Compound  Space group  Method  Result  lab value
TaYSr2O6  I4/m  r²SCAN  mass per unit volume 6.36 g/cm3; E_compound − E_competing phases 16 meV atom⁻¹; energy of cohesion 6.73 eV atom⁻¹  -
GaCo2Mn5C  I4mm  r²SCAN  mass per unit volume 7.07 g/cm3; energy of cohesion 4.16 eV atom⁻¹; Fermi-level density of states 0.337 per eV per atom  -
PbGeS3  P2_1/c  GGA-PBE  mass per unit volume 4.56 g/cm3; E_compound − E_competing phases -6 meV atom⁻¹; energy of cohesion 3.61 eV atom⁻¹  density = 5.05 g/cm³ (monoclinic)
Fr2BiNpO6  Fm-3m  r²SCAN  mass per unit volume 9.19 g/cm3; E_compound − E_competing phases 101 meV atom⁻¹  -
Fe4NiMgO8  C2/m  r²SCAN+U  mass per unit volume 4.93 g/cm3; E_compound − E_competing phases -1 meV atom⁻¹  -
PdSeCl  P-1  r²SCAN+rVV10  mass per unit volume 5.55 g/cm3; E_compound − E_competing phases 78 meV atom⁻¹; energy of cohesion 3.30 eV atom⁻¹  -
GeICl  P3m1  rev-vdW-DF2  mass per unit volume 4.28 g/cm3; E_compound − E_competing phases 18 meV atom⁻¹  -
NbCl4  Immm  GGA-PBE  mass per unit volume 2.46 g/cm3; E_compound − E_competing phases -11 meV atom⁻¹; energy of cohesion 3.89 eV atom⁻¹  NbCl4 (monoclinic, C2/m): density = 3.2 g/cm³ (298 K)